Computed values

HfO2:Y (Pca2₁, 6.25% cation-site substitution, 1.56% of O sites vacant for charge balance), Hf30Y2O63 SQS supercell, one configuration, matched to the polar phase's (001) plane at +2% biaxial strain, own lowest-energy orientation / r²SCAN+rVV10 / CN_eff(Y): 6.3 / d_mean(Y), bond length: 2.268 angstrom / CN_eff(Hf): 6.6 / d_mean(Hf), bond length: 2.136 angstrom / CN_eff(O): 3.3 / d_mean(O), bond length: 2.141 angstrom